Crystal, Symmetry, Functional, Result
C22H16N2, P-1, r2SCAN+rVV10, nearest-neighbour bond length d(C–H) 1.08 angstrom; nearest-neighbour C–C distance 1.21 angstrom; nearest-neighbour bond length d(C–N) 1.34 angstrom
ZnCu2GeTe2S2, C2, r2SCAN shifted to the HSE06 gap, long-wavelength limit of the optical refractive index n∞ 3.15; optical dielectric constant 9.93; refractive index at 589 nm 3.33; zero-frequency electronic birefringence Δn(0) 0.254; birefringence value (Δn) at λ = 589 nm 0.797; direct absorption onset at α = 1 μm⁻¹ 1.06 eV
LaNiNb2N4, Cmcm, r²SCAN, width of the hyperbolic region 0.35 eV; ⟨ε2^inter⟩ (800–2500 nm) 11
Cs2Cu2Sb2Se5, P-1, r2SCAN+rVV10, ∂Eg/∂p -39.2 meV/GPa; calculated dE_g/d ln V 0.85 eV; calculated rate of change of the minimum vertical gap with the natural logarithm of volume 0.92 eV; hydrostatic bulk modulus 21.6 GPa
LiFr2Br3, Cmcm, HSE, calculated lowest direct bandgap 5.25 eV; calculated energy gap including spin-orbit interaction 5.03 eV; calculated Eg^dir (with SOC) 5.03 eV
ordered Zr3In0.75Ga0.25, P4/mmm, r²SCAN, elastic modulus c11 147 GPa; elastic modulus c12 77.4 GPa; elastic modulus c13 77.8 GPa; elastic modulus c33 147 GPa; elastic modulus c44 74.7 GPa; elastic modulus c66 75.6 GPa
GaAuPd2Sc4, R-3m, r²SCAN, resistivity–mean free path product along the worst axis 13.2 ×10⁻¹⁶ Ω m²
CoK2S2, Ibam, r2SCAN+rVV10, maximum local spin magnetic moment μ_spin within a sphere 2.24 μB